Q: What does GGA-PBEsol give for AlGaIn3P5 in Imm2, orthorhombic?
A: The longitudinal sound speed in the polycrystalline material is 5.387 km s⁻¹, the speed of sound (shear waves, polycrystal) is 2.966 km s⁻¹ and the θ_D^el is 344.9 K.

Task: estimate the GGA-PBEsol result for GaAl3In3SbAs6 in Cm, monoclinic.
Answer: longitudinal sound speed in the polycrystalline material 4.585 km s⁻¹, speed of sound (shear waves, polycrystal) 2.546 km s⁻¹ and θ_D^el 286.1 K